Computed values

polar orthorhombic hafnium oxide [Pca2_1, #29], Al_Hf–V_O complex, charge +2, spin 1/2, on the O site with 4 Hf at a mean 2.18 Å, about C1 symmetry, nucleus: O with 1 Al at 1.96 Å and 2 Hf at 2.05 to 2.17 Å, 2.38 Å from the atom with the most spin by HSE06 hybrid DFT (remark: the electron may be partly the host's own) => isotropic hyperfine interaction with the oxygen-17 nucleus -37.5 MHz, ¹⁷O dipolar hyperfine coupling T (A∥ = a_iso + 2T) -30.8 MHz, ¹⁷O quadrupole coupling constant -2.16 MHz, asymmetry parameter η 0.52, spin-up minus spin-down electron count in the atom's Voronoi cell 0.183 electrons, s-orbital spin population in the atom's PAW sphere 0.006 electrons
ordered Hf0.5Zr0.5O2 [Pc, #7], Al_Zr–V_O complex, polar orthorhombic phase, Hf and Zr in alternate (001) planes, charge 0, spin 1/2, on the O site with 2 Hf and 2 Zr at a mean 2.19 Å, about C1 symmetry, nucleus: O with 2 Hf at 2.06 to 2.07 Å and 1 Zr at 2.17 Å, 5.12 Å from the atom with the most spin by PBEsol on HSE06 geometries => isotropic hyperfine interaction with the oxygen-17 nucleus -7.65 MHz, ¹⁷O dipolar hyperfine coupling T (A∥ = a_iso + 2T) -2.00 MHz, ¹⁷O quadrupole coupling constant 1.71 MHz, spin-up minus spin-down electron count in the atom's Voronoi cell 0.014 electrons
MgO [Fm-3m], B on Mg's site next to Ti on Mg's site, charge +1, spin 1, about C1 symmetry, nucleus: O with 5 Mg at 2.05 to 2.13 Å and 1 Ti at 2.20 Å, 2.2 Å from the atom with the most spin by r²SCAN on HSE06 geometries (remark: in a test radical the isotropic part was over 25% off the all-electron value) => isotropic hyperfine interaction with the oxygen-17 nucleus -2.21 MHz, ¹⁷O dipolar hyperfine coupling T (A∥ = a_iso + 2T) 1.22 MHz
α-alumina [R-3c, #167], Si_Al–Si_Al complex, charge -1, spin 1/2, about C3 symmetry, nucleus: O with 4 Al at 1.85 to 1.98 Å, 4.11 Å from the atom with the most spin, mean of 3 alike by r²SCAN on HSE06 geometries (remark: this charge is never the stable one; in a test radical the isotropic part was over 25% off the all-electron value) => isotropic hyperfine interaction with the oxygen-17 nucleus -3.70 MHz, ¹⁷O dipolar hyperfine coupling T (A∥ = a_iso + 2T) -0.42 MHz
m-zirconia, Nb_Zr–Si_Zr complex, charge -1, spin 1, about C1 symmetry, nucleus: O with 3 Zr at 2.14 to 2.22 Å and 1 Nb at 2.21 Å, 2.21 Å from the atom with the most spin by PBEsol on HSE06 geometries => isotropic hyperfine interaction with the oxygen-17 nucleus 1.21 MHz, ¹⁷O dipolar hyperfine coupling T (A∥ = a_iso + 2T) -2.55 MHz, ¹⁷O quadrupole coupling constant -1.40 MHz, spin-up minus spin-down electron count in the atom's Voronoi cell 0.056 electrons